Task: estimate the r²SCAN result for Ag migration by the interstitial mechanism in HfZrO4 (space group Pc) (an ordered alloy, path: the lowest for long-range travel along one line, charge +1) (remark: a rival form or path lies close; not checked against measurements).
Answer: migration barrier at a hydrostatic volume change of -1.5% 1.330 eV, migration barrier at a hydrostatic volume change of +1.5% 1.193 eV, migration barrier at +2% biaxial strain in the (001) plane 1.028 eV, migration barrier at -1% strain under uniaxial stress along [100] 1.350 eV and migration barrier at +1% strain under uniaxial stress along [100] 1.173 eV